With MACE-MPA-0 (machine-learned potential), we obtain for the (100) surface of Gd2S3-type Sc2O3 in Pnma (8.4 Å film) an E_surf of 0.68 J/m².
Calculations on the (100) surface of Ni7Zn3 in C2/m, no. 12 (12.4 Å thick layer) with DFT-PBEsol yield an E_surf of 2.12 J/m².
With HISS, we obtain for the (100) surface of CaCl2-type platinic oxide (6.7 Å thick layer) (remark: doubtful: it includes the strain energy of another functional's geometry) an E_surf of 2.56 J/m².
With HISS, we obtain for the (010) surface of Y2Hf2N3 in C2/m (6.7 Å film) (remark: doubtful: it includes the strain energy of another functional's geometry) an E_surf of 2.00 J/m².